First-principles data

Q: What does PBEsol+DMFT give for the MnNi2Zn(100) surface (I4/mmm, tetragonal) (t_film = 3.7 Å)?
A: The largest lasting moment of a d shell in the paramagnet is 3.812 μB and the largest instantaneous moment of a d shell is 3.901 μB.

Task: estimate the PBEsol+DMFT result for a thin film exposing the (111) face of Mn8N (thickness ≈ 8 Å, Ni substituted for the outermost Mn).
Answer: largest lasting moment of a d shell in the paramagnet 1.592 μB, largest instantaneous moment of a d shell 2.591 μB and mass enhancement of the quasiparticles 2.117

Task: estimate the PBEsol+DMFT result for the MoFe4(110) surface (I4/m, tetragonal) (t_film = 4.5 Å).
Answer: largest lasting moment of a d shell in the paramagnet 2.312 μB and largest instantaneous moment of a d shell 2.629 μB

Task: estimate the PBEsol+DMFT result for the point defect Ta_{Nb} (site 2 of 2) in Ca2Nb3O8 (C2/m, monoclinic) (substituted fraction x = 1/6).
Answer: largest lasting moment of a d shell in the paramagnet 0.341 μB and largest instantaneous moment of a d shell 1.488 μB

Q: What does PBEsol+DMFT give for high-temperature Ru2Ge3?
A: The largest lasting moment of a d shell in the paramagnet is 0.047 μB and the largest instantaneous moment of a d shell is 1.460 μB.

Q: What does PBEsol+DMFT give for MoFe4Pt (F-43m, cubic)?
A: The largest lasting moment of a d shell in the paramagnet is 1.385 μB and the largest instantaneous moment of a d shell is 2.195 μB.

Task: estimate the PBEsol+DMFT result for tetragonal CuRh2O4.
Answer: largest lasting moment of a d shell in the paramagnet 0.003 μB and largest instantaneous moment of a d shell 0.198 μB

Task: estimate the PBEsol+DMFT result for Sc4Ru3Si (P4/mmm).
Answer: largest lasting moment of a d shell in the paramagnet 0.078 μB, largest instantaneous moment of a d shell 1.441 μB and mass enhancement of the quasiparticles 1.055

Q: What does PBEsol+DMFT give for Co3Pt3Ni (R3m, rhombohedral)?
A: The largest lasting moment of a d shell in the paramagnet is 1.344 μB, the largest instantaneous moment of a d shell is 1.806 μB and the mass enhancement of the quasiparticles is 2.683.

Task: estimate the PBEsol+DMFT result for CrPt2Al (P4/mmm, tetragonal).
Answer: largest lasting moment of a d shell in the paramagnet 3.960 μB and largest instantaneous moment of a d shell 4.103 μB

Q: What does PBEsol+DMFT give for CrFe2Pt9 (P4/mmm, tetragonal)?
A: The largest lasting moment of a d shell in the paramagnet is 3.370 μB and the largest instantaneous moment of a d shell is 3.651 μB.

Q: What does PBEsol+DMFT give for Bi substituting for Pt in CoPt3 (Pm-3m) (1 in 24)?
A: The largest lasting moment of a d shell in the paramagnet is 1.684 μB and the largest instantaneous moment of a d shell is 1.938 μB.

Q: What does PBEsol+DMFT give for In substituting for V in V4PS8 (F-43m) (1 in 8)?
A: The largest lasting moment of a d shell in the paramagnet is 0.647 μB and the largest instantaneous moment of a d shell is 1.901 μB.

Q: What does PBEsol+DMFT give for the FePd8(100) surface (I4/mmm, tetragonal) (t_film = 8.2 Å)?
A: The largest lasting moment of a d shell in the paramagnet is 3.130 μB and the largest instantaneous moment of a d shell is 3.217 μB.

Q: What does PBEsol+DMFT give for Ca2MnPt4Ga3 (P-4m2, tetragonal)?
A: The largest lasting moment of a d shell in the paramagnet is 3.784 μB and the largest instantaneous moment of a d shell is 3.888 μB.

Q: What does PBEsol+DMFT give for Cu substituting for Cr in NbCrN (P4/nmm) (1 in 8)?
A: The largest lasting moment of a d shell in the paramagnet is 0.299 μB and the largest instantaneous moment of a d shell is 1.991 μB.

Q: What does PBEsol+DMFT give for the point defect Lu_{La} in LaCo2 (P6/mmm, hexagonal) (substituted fraction x = 1/8)?
A: The largest lasting moment of a d shell in the paramagnet is 0.518 μB and the largest instantaneous moment of a d shell is 1.514 μB.

Q: What does PBEsol+DMFT give for Ba3Fe2PbO9 (P-3m1, trigonal)?
A: The largest lasting moment of a d shell in the paramagnet is 3.811 μB and the largest instantaneous moment of a d shell is 3.966 μB.

Task: estimate the PBEsol+DMFT result for the (110) surface of RuFeP4 (P2/m) (4.9 Å film).
Answer: largest lasting moment of a d shell in the paramagnet 0.130 μB and largest instantaneous moment of a d shell 1.633 μB

Task: estimate the PBEsol+DMFT result for the Hf3TaRh2(110) surface (P4/mmm, tetragonal) (t_film = 4.6 Å).
Answer: largest lasting moment of a d shell in the paramagnet 0.041 μB, largest instantaneous moment of a d shell 1.235 μB and mass enhancement of the quasiparticles 1.013

Task: estimate the PBEsol+DMFT result for the NbV4Mn5(110) surface (P4/mmm, tetragonal) (t_film = 6.1 Å).
Answer: largest lasting moment of a d shell in the paramagnet 1.346 μB, largest instantaneous moment of a d shell 2.469 μB and mass enhancement of the quasiparticles 1.973

Q: What does PBEsol+DMFT give for the FeB(100) surface (Cmcm, orthorhombic) (t_film = 7.1 Å)?
A: The largest lasting moment of a d shell in the paramagnet is 1.670 μB and the largest instantaneous moment of a d shell is 2.236 μB.

Task: estimate the PBEsol+DMFT result for the (010) surface of Cs2PdAuO4 (Amm2) (7.8 Å film).
Answer: largest lasting moment of a d shell in the paramagnet 0.947 μB and largest instantaneous moment of a d shell 1.272 μB

Q: What does PBEsol+DMFT give for inverse Heusler Mn2CoAl?
A: The largest lasting moment of a d shell in the paramagnet is 2.376 μB and the largest instantaneous moment of a d shell is 2.845 μB.

Q: What does PBEsol+DMFT give for the VSiSb(100) surface (P4/nmm, tetragonal) (t_film = 3.5 Å)?
A: The largest lasting moment of a d shell in the paramagnet is 1.991 μB and the largest instantaneous moment of a d shell is 2.624 μB.

Task: estimate the PBEsol+DMFT result for the point defect In_{V} in MoVSe4 (P-3m1, trigonal) (substituted fraction x = 1/6).
Answer: largest lasting moment of a d shell in the paramagnet 0.691 μB and largest instantaneous moment of a d shell 1.915 μB

Q: What does PBEsol+DMFT give for the Mn8Co(101) surface (I4/mmm, tetragonal) (t_film = 6.2 Å)?
A: The largest lasting moment of a d shell in the paramagnet is 3.035 μB and the largest instantaneous moment of a d shell is 3.346 μB.

Task: estimate the PBEsol+DMFT result for the point defect Ga_{Pt} (site 2 of 2) in FePt3 (P4/mmm, tetragonal) (substituted fraction x = 1/24).
Answer: largest lasting moment of a d shell in the paramagnet 2.901 μB and largest instantaneous moment of a d shell 3.041 μB

Q: What does PBEsol+DMFT give for the point defect Ru_{Co} in Fe2CoGa (P4/mmm, tetragonal) (substituted fraction x = 1/8)?
A: The largest lasting moment of a d shell in the paramagnet is 1.922 μB and the largest instantaneous moment of a d shell is 2.382 μB.

Task: estimate the PBEsol+DMFT result for the Ni2Si(111) surface (Fm-3m, cubic) (t_film = 6.1 Å).
Answer: largest lasting moment of a d shell in the paramagnet 0.035 μB, largest instantaneous moment of a d shell 0.979 μB and mass enhancement of the quasiparticles 1.231

Task: estimate the PBEsol+DMFT result for the neutral point defect Rh_{i} in CsRhSe2 (P-3m1, trigonal) (36-atom simulation cell).
Answer: largest lasting moment of a d shell in the paramagnet 0.329 μB and largest instantaneous moment of a d shell 1.193 μB

Q: What does PBEsol+DMFT give for the point defect Ge_{Si} (site 3 of 3) in Mn3Fe8Si5 (Pm-3m, cubic) (10% Ge doping)?
A: The largest lasting moment of a d shell in the paramagnet is 2.764 μB and the largest instantaneous moment of a d shell is 3.082 μB.